the product complex of the gas-phase silylation Sc(MeCp)3 + SiH4 → Sc(MeCp)2(SiH3) + MeCpH, singlet; MeCpH: 1-methylcyclopentadiene / ωB97X-D3(BJ) / scandium–carbon distance for the bond that the reaction cleaves: 2.91 angstrom / Sc-C Mayer bond order (bond broken by the reaction): 0.31 / hydrogen–silicon distance for the bond that the reaction cleaves: 2.84 angstrom / H-Si Mayer bond order (bond broken by the reaction): 0.00 / Sc–Si separation for the bond created by the reaction: 2.71 angstrom / Sc–Si Mayer BO (bond made in the reaction): 0.81
Al/Ir-terminated IrAl(110) with adsorbed AlH₃F / rev-vdW-DF2 / net QTAIM charge on the adsorbate: 0.10 e / work function change upon adsorption at one adsorbate per 1.02 nm²: 0.00 eV / harmonic ν_max of the adsorbate: 1945 cm⁻¹
amorphous ternary oxide containing gallium and zinc in a mole ratio of 1 to 2, Zn atom (bonded to 5 O; to 4 O without the defect; 2.52 Å from the defect) at interstitial H (charge +1; as a hydroxyl; nearest metals Ga at 2.4 Å, Zn at 2.5 Å, Zn at 2.5 Å, Zn at 2.6 Å and Zn at 2.8 Å) / HSE06 on r2SCAN geometries (remark: such values missed their lab check; a learned potential made the glass; includes a lasting rearrangement of the glass) / QCC C_Q for Zn-67: -17.3 MHz
freestanding (001)-oriented HfO₂ thin film 6 cation layers thick, cut from the ferroelectric orthorhombic Pca2_1 phase, polar axis [001], 3 H₂O added to each side of the 26 Å² surface cell, positive and negative refer to the as-cut polarization / PBEsol on r2SCAN+rVV10 geometries (remark: the same calculation in r2SCAN+rVV10 missed its lab check; the film left that phase as it relaxed, and what it became depends on the search; rough, as the bare film leaves this phase) / [E(slab + n H₂O) − E(bare slab) − n E(H₂O)]/n: -1.104 eV
tetragonal barium metatitanate, cobalt atom occupying a titanium lattice site / DD-RSH-CAM (remark: the perfect host is probably unstable at 0 K; less sure for a partly filled d or f shell; a charge may not be stable; the carriers may be the host's own; this method missed its lab check) / triple donor level (2+/3+) above E_v: 0.81 eV / triple donor level (2+/3+) below E_c: 3.54 eV
gas-phase reaction SiI(OMe)3 → Si(OMe)3 + I / ωB97M(2)//PBE0-D3(BJ) / BDE at 298 K: 351.8 kJ/mol
clean InAs(110), surface As atom (bonded to 3 In; level with the surface's top heavy atom; one of 6 alike) / r2SCAN ΔSCF on r2SCAN+rVV10 geometries / binding energy offset of the arsenic 3d5/2 photoemission peak from the substrate's own peak: -0.13 eV / As 3d5/2 XPS shift due to initial-state effects, measured from the substrate's own peak: -0.20 eV / final-state (screening) contribution to the As 3d5/2 binding energy shift from the substrate line: 0.07 eV
a-SiO₂ (4.1 OH/nm²), reaction O-[C3H9Si]* + CoCp2 → O-Co(C5H5)* + [C3H9Si]C5H5 (CoCp2 = bis(cyclopentadienyl)cobalt) at a full inhibitor layer of (dimethylamino)trimethylsilane (bound by SiMe3(NMe2) + H* → SiC3H9* + C2H7N; 2.8 per nm²), A = 1.45 nm², P = 10 Pa / transition-state theory on rev-vdW-DF2//r2SCAN+rVV10 (remark: not checked against measurements; from a constrained structure, not a true saddle; one patch of a glass that a learned potential made; the slab has a lower form; with estimated vibrations) / common logarithm of the forward reaction rate coefficient (per second, from the adsorbed state) at 250 °C: -22.5
the reaction Al(N(CH3)2)(Me-amd)* → Al(Me-amd)* + N(CH3)2* on Al/Co-terminated CoAl(110), Me-amd: N,N'-dimethylacetamidinate / harmonic transition-state theory on rev-vdW-DF2 (remark: this method missed its lab check on barriers) / log10 k_fwd (s⁻¹) at 200 °C: 5.8 / log10 k_fwd (s⁻¹) at 300 °C: 7.0 / log10 k_fwd (s⁻¹) at 400 °C: 7.9 / log10 k_b (s⁻¹ per site, unit coverages) at 300 °C: 8.4
Pnma Rh2Si(010) with 7.5 O atoms per nm², deposited at random and annealed, configurational average (2 samples), supercell area A = 80 Å² / PBEsol + Boltzmann transport (remark: the same calculation in r2SCAN missed its lab check on pure metals; a wider cell would probably scatter more) / non-specularity 1 − p of electron scattering (0 if specular): 0.628 / excess resistivity × film thickness per surface, thick-film limit, mean over current directions: 14.25 μΩ cm nm / thickness-normalised excess resistivity Δρ·d for one surface of a thick film, current in the [100] direction: 19.06 μΩ cm nm / thickness-normalised excess resistivity Δρ·d for one surface of a thick film, current in the [001] direction: 9.46 μΩ cm nm
bare Co(0001) versus amorphous SiO2 with 4.1 OH per nm², initial uptake of tetrakis(dimethylamido)titanium with no inhibitor, precursor at 10 Pa / transition-state theory on r2SCAN+rVV10 (no better than guessing on published processes) (remark: this method missed its lab check on sticking probabilities; first steps on ideal surfaces, not a film's selectivity; one patch of a glass that a learned potential made; the slab has a lower form; this approach missed its lab check on selectivity; uptake on Co(0001) may be too high; uptake on SiO2 may be too high) / orders of magnitude by which uptake on Co(0001) is faster than on SiO₂ at 150 °C: 0.0 / orders of magnitude by which uptake on Co(0001) is faster than on SiO₂ at 250 °C: 0.0 / orders of magnitude by which uptake on Co(0001) is faster than on SiO₂ at 350 °C: 0.6
4H-carborundum in P6₃mc, interstitial platinum, spin-polarized, total moment 0 μB at charge state 0 and 1 μB at charge state -1 / HSE06 hybrid DFT (remark: from an extrapolated curve; such values missed their lab check) / E(q = -1, R_eq of q = 0) − E(q = -1, R_eq of q = -1): 0.65 eV / Huang–Rhys factor in charge state -1, starting from the geometry of charge state 0: 20
Cl in place of one N atom in the top plane of the N-terminated ε-TaN(10-11) surface, Cl shifts off the site during geometry optimization / r2SCAN+rVV10 on rescaled rev-vdW-DF2 geometries (remark: the same calculation in rev-vdW-DF2 missed its lab check on pure metals; metastable, as the impurity lies lower away from the site) / substitution energy (Cl taken from gaseous HCl minus ½ H2, N returned to gaseous NH3 minus 3/2 H2): -0.09 eV / solute segregation energy (zero at the corresponding site 4.8 Å deep, negative where this site is more stable): -5.98 eV
clean Ru(0001), ordered monolayer of the phosphonic acid C12H24F3O3P (R-PO(OH)2 → RPO3H* + ½ H2, R = 12,12,12-trifluorododecyl), 3.17 × 10¹⁴ molecules/cm², 1 per cell / r2SCAN+rVV10 on rev-vdW-DF2 geometries (remark: this kind of calculation missed its lab check; such changes were mostly too negative) / overlayer-induced change in work function ΔW: -1.57 eV
aqueous-phase hydrolysis of the Si-N linkage by H₃O⁺ in the Si(CH₃)₂(NH₂)-NHSiH₃ cluster representing SiCN, 3 additional explicit water molecules, 1 M etchant, associative pathway, not the lowest path found / ωB97M-V/C-PCM//B3LYP-D4 (remark: this method missed its lab check; ωB97M-V's Si-N barriers are far below those from measured etch rates) / Gibbs free energy barrier at 25 °C (largest rise from the reactants or any preceding minimum): 63.7 kJ/mol
amorphous InGaZnO₄, O atom (bonded to 2 In and 1 Ga; to 3 In and 1 Ga without the defect; 2.24 Å from the defect) at an O vacancy (charge +2; the missing O was bonded to 3 In and 1 Ga; nearest metals In at 2.1 Å, Ga at 2.3 Å, In at 2.5 Å, In at 3.0 Å and Ga at 3.3 Å) / r2SCAN meta-GGA (remark: not checked against measurements; a learned potential made the glass; includes a lasting rearrangement of the glass; without the cell's charged background, about 0.2 eV higher per unit of positive charge; with the core hole its sign may differ) / ΔE_B(O 1s, initial state) with respect to the pristine-film O average: -0.04 eV / ΔE_B(O 1s, initial state) with respect to the same site in the defect-free cell: 0.52 eV